Calculated properties

Crystal, Case, Theory, Remark, Total electron-impact ionization cross section at 8 eV [Å²], Total electron-impact ionization cross section at 10 eV [Å²], Total electron-impact ionization cross section at 12 eV [Å²], Total electron-impact ionization cross section at 15 eV [Å²], Total electron-impact ionization cross section at 20 eV [Å²]
gaseous TiCpF2, name: (cyclopentadienyl)difluorotitanium, binary-encounter-Bethe (BEB) theory on Hartree-Fock orbitals with an ωB97M-V threshold, not checked against measurements, 0.000967, 0.129, 0.769, 1.65, 4.23